DFT results

sulvanite-type NbCu$_{3}$Te$_{4}$, reaction: uptake_O2 by the RPA on a reaction (on r2SCAN's orbitals) -> energy released by reactive uptake of O$_{2}$ in the random-phase approximation 5.87 eV per molecule
CoSb2-type RhP$_{2}$, reaction: uptake_O2 by the RPA on a reaction (on r2SCAN's orbitals) -> energy released by reactive uptake of O$_{2}$ in the random-phase approximation 5.31 eV per molecule